DFT results

r2SCAN run on PdAuIn2 (Fm-3m), (1 1 0) surface plane, t_film = 7.0 Å finished: surface energy = 0.59 J/m^2
PBEsol run on Y4AsPSe2 (P2/m), neutral Y vacancy (next to 1 As, 2 P and 3 Se), 32 atoms per supercell, pure elements as reference finished: defect formation enthalpy ΔH_f = 3.21 eV
r2SCAN+D3(BJ) run on LaAu4ZnAl2 (R-3m), Sn-on-Zn substitution, 1 of 4 replaced finished: average DOS within approximately ±0.4 eV of the Fermi level = 0.387 states/eV per atom
r2SCAN run on Sr4Cu3AgZn2 (Cm) finished: enthalpy of formation = -0.14 eV atom⁻¹
HISS run on Hg2Zn2S3Te (P3m1), (11-20) surface plane, t_film = 10.1 Å finished: electron affinity (EA) = 3.95 eV
optPBE-vdW run on K2HgTe2 (Ibam), Bi substituting for Te, 1 in 12 finished: net spin magnetic moment per cell = 1.001 Bohr magnetons, largest local magnetic moment (spin contribution) = 0.340 Bohr magnetons
r2SCAN+D3(BJ) run on Ti3Sn (I4/mmm) finished: enthalpy of formation = -0.34 eV atom⁻¹
PBEsol run on filled skutterudite CeRu4P12, neutral Ru vacancy, supercell of 34 atoms finished: mean radial shift ⟨Δr⟩ of the defect's first neighbours (negative if inward) = -0.028 Å, largest atomic shift in the host crystal = 0.041 Å
r2SCAN run on Mg3IrZn8 (P3m1), Ag substituting for Mg (next to 4 Mg and 12 Zn), 1 in 9 finished: average DOS within approximately ±0.4 eV of the Fermi level = 0.232 states/eV per atom
PBEsol run on YCo2Si2 (I4/mmm), neutral Co antisite on the Si site, 25 atoms per supercell, pure elements as reference finished: defect formation enthalpy ΔH_f = 2.44 eV
mBEEF run on Cr8Ru5 (R-3m), (10-11) surface, 7.9 Å film (remark: doubtful: it includes the strain energy of another functional's geometry) finished: surface energy = 2.90 J/m^2
MACE-MPA-0 (machine-learned potential) run on Ba5Bi2O2 (C2/m) finished: V/N = 36.4 Å^3/atom
PBEsol run on Ca6Pt5Ag, (010) film, about 7 Å thick ({110} on the underlying cubic axes), with Mg for the outermost Ca (remark: doubtful) finished: work function = 4.35 eV
r2SCAN run on Sc6PtSe2 (P-62m) finished: average DOS within approximately ±0.2 eV of the Fermi level = 1.067 states/eV per atom
PBEsol run on MnFe3Co2 (Cmmm), (010) surface, 11.9 Å film finished: average DOS within approximately ±0.2 eV of the Fermi level = 1.059 states/eV per atom, spin polarization near E_F = 20.16 %, largest local magnetic moment (spin contribution) = 2.806 Bohr magnetons
r2SCAN run on SrCaPd4Sn2 (P-6m2) finished: lattice parameter a = 4.592 Å, c lattice constant = 9.784 Å
PBEsol run on Nb2CoPt (P4/mmm) finished: lattice parameter a = 3.886 Å, c lattice constant = 3.908 Å
r2SCAN run on BaMg2Bi2 (I4/mmm), (1 0 1) surface plane, t_film = 4.4 Å finished: ionisation energy = 3.95 eV
PET-MAD-S 1.6 (machine-learned potential) run on Ga4N3As (Pmn21), neutral Ga vacancy (site 2 of 4), 32 atoms per supercell, pure elements as reference finished: defect formation enthalpy ΔH_f = 4.97 eV
HISS run on YRh2GaSi (P4/nmm), (1 0 0) surface plane, t_film = 8.1 Å (remark: doubtful: it includes the strain energy of another functional's geometry) finished: surface energy = 1.68 J/m^2
PBEsol+DMFT run on LaCu2O4 (I41/a), Hg-on-Cu substitution, 1 of 8 replaced (remark: doubtful: the cells may differ in a second way, such as a distortion that only some of them made, so their differences needn't come from the stated change) finished: maximum dynamically screened moment of a d shell in the paramagnetic state = 0.698 Bohr magnetons, largest instantaneous d-electron local moment = 0.910 Bohr magnetons
HSE06 run on TiCu3O4 (Cm), (010) surface, 7.3 Å film (remark: doubtful: it includes the strain energy of another functional's geometry) finished: surface energy = 0.48 J/m^2
HSEsol run on Fe2CoNi3 (P-3m1), (11-20) surface plane, t_film = 6.2 Å (remark: doubtful: the cells may be in different spin or electronic states, so their differences needn't come from the stated change) finished: work function = 4.15 eV
OFR2 run on α-TiO (remark: doubtful: the average over energy may be far from the value at the Fermi level itself, and can even change the other way) finished: average DOS within approximately ±0.4 eV of the Fermi level = 0.414 states/eV per atom